Computed values

Formula  Space group  System  Theory  Remark  Result
CaV2O5  Pmmn  La dopant on a Ca site (La_{Ca}), 1 in 4  HSE06 hybrid DFT  doubtful: the run may have ended in a false, metastable or unconverged electronic or spin state  calculated widest band gap in the vicinity of the Fermi level 2.122 eV; calculated gap between the highest occupied and lowest unoccupied levels 0.000 eV; net magnetic moment of the simulation cell (spin only) 0.000 μB
Cd8SeS3Te4  Pm  -  DFT (PBEsol)  -  volumetric mass density 5.532 g/cm3; average distance from each atom to its closest neighbor 2.634 Å; cell parameter a 7.568 Å; b-axis lattice constant 4.384 Å; c-axis lattice parameter 14.56 Å; β (conventional cell) 100.1 °
WNi4  I4/m  (101) facet, 6.0 Å film  r2SCAN meta-GGA  -  average distance from each atom to its closest neighbor 2.415 Å; distance between the top and bottom atomic planes of the slab 5.129 Å; smallest interatomic separation 2.393 Å
YCuIn  P-62m  (10-10) facet, 12.9 Å film  SG4  -  WF 3.2 eV
Sb4Te3  C2/m  Sn substituting for Sb (site 4 of 4), 1 in 24  r²SCAN+D3(BJ)  -  substitutional energy -0.3 eV
3R beta-CuCNS  R3m  Br dopant on a S site (Br_{S}), 1 in 8  DFT (PBEsol)  -  substitutional energy 3.1 eV
cubic ZrV2O7  Pa-3  As dopant on an O site (As_{O}) (next to 1 V), 1 in 28  r2SCAN meta-GGA  -  net magnetic moment of the simulation cell (spin only) 1 μB; largest atomic spin magnetic moment 0.390 μB
Pd8GaGe2  Immm  (001) facet, 11.6 Å film  HSE06 hybrid DFT  doubtful: it includes the strain energy of another functional's geometry  surface energy γ 1.4 J/m²
Au5Ag4  I4/mmm  (100) facet, 17.3 Å film  HSE12s  doubtful  density of electronic states g(E) within roughly 0.2 eV on either side of the Fermi level 0.296 states/eV per atom
TaRh2  Cmmm  (010) facet, 11.9 Å film  HSE06 hybrid DFT  -  density of electronic states g(E) within roughly 0.2 eV on either side of the Fermi level 0.319 states/eV per atom
CuSn2As3  Cc  Si dopant on an As site (Si_{As}) (site 2 of 3), 1 in 18  DFT-LDA  -  calculated gap between the highest occupied and lowest unoccupied levels 0.000 eV
Ta2Ti3C5  R-3m  neutral C vacancy (V_{C}) (next to 3 Ta and 3 Ti), 40-atom cell, from the pure elements  r2SCAN meta-GGA  -  formation energy E_f 1.0 eV
Zr3TiTe8  C2/m  neutral Zr vacancy (site 1 of 2), 24-atom cell  r²SCAN+D3(BJ)  -  density of electronic states g(E) within roughly 0.4 eV on either side of the Fermi level 0.485 states/eV per atom
Be2Nb3  P4/mbm  Mn substituting for Nb (12-fold site), 1 in 18  HSE06 hybrid DFT  doubtful: it includes the strain energy of another functional's geometry  substitutional energy 1.8 eV
Bi2InS4Cl  C2/m  (010) surface, 7.8 Å film  DFT-LDA  -  valence band maximum below the vacuum level 6.3 eV
CaYCu2Ga4  Amm2  -  r²SCAN+D3(BJ)-ATM  -  volume per atom 17 Å³/atom